Within r²SCAN+rVV10//rev-vdW-DF2, the CH$_3$OH* → CH$_3$O* + H* step on ruthenium(10$\bar{1}$5) carrying 1.2 preadsorbed 1,3-cyclohexadiene (chd) molecules per nm² (1.69 nm² cell, chd: 1,3-cyclohexadiene) (remark: not checked against measurements) is found to have an energy of reaction with all species adsorbed separately of -0.99 eV.